Simulation summary

With HSE06, we obtain for a defect pair of interstitial fluorine and a niobium dopant on a zirconium site in monoclinic zirconium oxide (P2_1/c, monoclinic) (charge -2, spin 1, about C1 symmetry, nucleus: Zr with 7 O at 2.08 to 2.25 Å, 3.51 Å from the atom with the most spin) (remark: hardly checked against measurements for such a metal; the isotropic part is numerically unsure by about 3 MHz; the isotropic part lacks core polarization) a smallest-magnitude principal value of the ⁹¹Zr hyperfine tensor of -2.96 MHz, a ⁹¹Zr hyperfine interaction tensor eigenvalue of second-largest magnitude of -3.45 MHz and a ⁹¹Zr hyperfine interaction tensor eigenvalue of greatest magnitude of -4.07 MHz.